| crystal | case | theory | remark | isotropic ¹¹⁵In HFCC [MHz] | smallest-magnitude principal value of the ¹¹⁵In hyperfine tensor [MHz] | ¹¹⁵In HFCC (intermediate-magnitude principal component) [MHz] | ¹¹⁵In A-tensor principal value (largest by absolute value) [MHz] |
|---|---|---|---|---|---|---|---|
| a-InGaZnO4 (cooling rate 3 K/ps) | In atom (neighbours O at 2.05, 2.06, 2.13, 2.18 and 2.30 Å; nearest metal Zn at 3.12 Å; 4.36 Å from the defect) at interstitial H (charge 0; as H on metal; nearest metals Zn at 1.8 Å, Zn at 1.9 Å, Ga at 2.5 Å, Zn at 2.8 Å and Ga at 3.2 Å) | LAK on r²SCAN geometries | a learned potential made the glass; the structure isn't a minimum in HSE06; the isotropic part lacks core polarization; this form is never the stable one in HSE06 | -66.5 | -60.6 | -68.9 | -70.2 |